Computed values

[DFT-PBEsol] TiWRuAl3 (Amm2): lowest Γ-point phonon frequency excluding acoustic modes (imaginary reported as negative) = 111.7 1/cm
[DFT-PBEsol] ScTiW (Imma): polycrystalline longitudinal elastic wave velocity v_l = 4.564 km s⁻¹, v_t (polycrystal) = 1.977 km s⁻¹, Debye temperature from elastic constants = 252.1 K
[MACE-MPA-0 (machine-learned potential)] RbMoSeO6 (No. 149): C44 = 7.53 GPa, Voigt-Reuss-Hill Poisson ratio ν_VRH = 0.323, polycrystalline longitudinal elastic wave velocity v_l = 3.969 km s⁻¹, v_t (polycrystal) = 2.028 km s⁻¹, Debye temperature from elastic constants = 263.1 K
[HSE12s] Mg4IrNiIn2 (P-6m2): theoretical electronic band gap = 0.00 eV
[Stillinger-Weber (force field)] ordered Cd0.75Zn0.25S (No. 215), P = 6 GPa: volume per atom = 21.6 Å³/atom
[r2SCAN+rVV10] 1T-titanium disulfide, under uniaxial strain of +2% in the [11-20] direction, other dimensions fixed: theoretical lowest direct bandgap = 0.563 eV
[TM] RuPtAgAl (No. 216): volume per atom = 14.7 Å³/atom
[PET-OMAD-S (machine-learned potential)] Ag2HgGeSSe3 (No. 8), (001) in-plane biaxial strain of -0.5%: lowest Γ-point phonon frequency excluding acoustic modes (imaginary reported as negative) = 21.88 1/cm